crystal & symmetry & method & remark & ΔH$_f$ [eV atom⁻¹] & experiment \\
\hline
Ni$_3$Cu$_3$Sn$_2$ & Pm & GGA-PBEsol & - & -0.12 & - \\
Al2CTe & R3m & WC & doubtful: it includes the strain energy of another functional's geometry & 0.06 & - \\
ordered Mg$_{0.5}$Zn$_{0.375}$Cd$_{0.125}$Te & R3m & PBE+D4 & - & -0.65 & - \\
LiAuSn2 & P-3m1 & PET-OMAD-S (machine-learned potential) & - & -0.31 & - \\
Ga$_2$PN & C2/m & PET-OMAD-S (machine-learned potential) & - & -0.21 & - \\
Ga3AlPAs3 & R3m & PET-MAD-S 1.6+D3(BJ) (machine-learned potential) & - & -0.49 & - \\
ordered Mg$_{1.5}$Cd$_{0.5}$H$_3$F & Amm2 & GGA-PBEsol & - & -0.87 & - \\
Hf4Tl3 & P6/mmm & GGA-PBEsol & - & 0.06 & - \\
ferroelectric lithium niobate & - & GGA-PBE & doubtful: it includes the strain energy of another functional's geometry & -2.59 & formation enthalpy = -1365.2 kJ/mol, or -2.8299 eV/atom (hexagonal, 298 K) \\
In$_2$Bi & P$\bar{6}$m2 & PET-MAD-S 1.6 (machine-learned potential) & - & 0.05 & - \\
boron nitride & P$\bar{6}$m2 & DFT-LDA & - & -1.55 & BN (hexagonal, P63/mmc): formation enthalpy = -60.7 kcal/mol (298 K, combustion calorimetry) \\
ZrPtGe & F$\bar{4}$3m & PET-OMat-S (machine-learned potential) & - & -1.01 & - \\